First-principles data

At the r2SCAN meta-GGA level, Fe5Co6Al [Immm] shows a calculated band gap of 0.00 eV.

According to HSE06 hybrid DFT, γ-CuBr has a calculated band gap of 2.20 eV. In the lab, it shows a band gap of 3.08 eV (direct).

According to HSE06 hybrid DFT, Au2SeCl2 [P-1] has a calculated band gap of 0.48 eV.

According to r2SCAN meta-GGA, CaPd7Bi2 [I4/mmm] has a calculated band gap of 0.00 eV.

According to HSE06 hybrid DFT, Li2Cu2IrO6 [C2/m] has a calculated band gap of 1.63 eV.

At the r2SCAN meta-GGA level, Sr2Pd3AlSi4 [P-4m2] shows a calculated band gap of 0.00 eV.

According to HSE06 hybrid DFT, K2BiPaO6 [Fm-3m] has a calculated band gap of 3.12 eV.

According to HSE06 hybrid DFT, TlIF6 [R-3m] has a calculated band gap of 4.43 eV.

According to r²SCAN+rVV10, Y8GaSb3Te4 [R-3m] has a calculated band gap of 0.00 eV.

According to GW (G0W0@r²SCAN), V2O5 [C2/m] has a calculated band gap of 3.32 eV. In the lab, V2O5 (Pmmn) shows a band gap of 2.24 eV (single crystal).

According to GW (G0W0@r²SCAN), GeSi7O16 [P3121] has a calculated band gap of 9.26 eV.

At the HSE06 hybrid DFT level, NaBa4Pu3O12 [C2/m] shows a calculated band gap of 2.74 eV.